DFT (r2SCAN) run on NiCo2Ga3 in P4/mmm, #123 finished: volume per atom = 12 Å³ per atom
DFT (r2SCAN) run on MgAgCl3 in P-31m finished: volume per atom = 23 Å³ per atom
DFT (PBEsol) run on InWN3 in R3c, #161 finished: volume per atom = 12 Å³ per atom
DFT (r2SCAN) run on GaAl2B2N5 in R3m, #160, -0.75% (0001) biaxial strain finished: volume per atom = 9 Å³ per atom
DFT (PBEsol) run on V2Co in I4/mcm, #140 finished: volume per atom = 12 Å³ per atom
DFT (r2SCAN) run on Sc3Bi2AgSe8 in R3m, #160 finished: volume per atom = 28 Å³ per atom
OFR2 run on NaMoCl6 in R-3, #148, uniaxially strained by +2% along [0001] finished: volume per atom = 24 Å³ per atom
DFT (PBEsol) run on SnGe in Pmm2 finished: volume per atom = 29 Å³ per atom
DFT (r2SCAN) run on Ti2PdCu in P4/mmm finished: volume per atom = 15 Å³ per atom
HSEsol run on CdSnSe2 in P4/mmm, #123 finished: volume per atom = 24 Å³ per atom
DFT (r2SCAN) run on K2Cd2SPo2 in C2/m, #12 finished: volume per atom = 35 Å³ per atom
MACE-MPA-0 (machine-learned potential) run on Ti3Ni2Ga in P4/mmm finished: volume per atom = 14 Å³ per atom